GaP (F-43m) with O on 1.56% of the P sites (3.9×10²⁰ cm⁻³), periodic array of neutral dopants, at the undoped r2SCAN lattice, site symmetry -43m by r2SCAN (remark: not checked against measurements) → average O nearest-neighbor distance 2.150 Å, O off-centering distance 0.00 Å, average bond length of the replaced host atom before doping 2.361 Å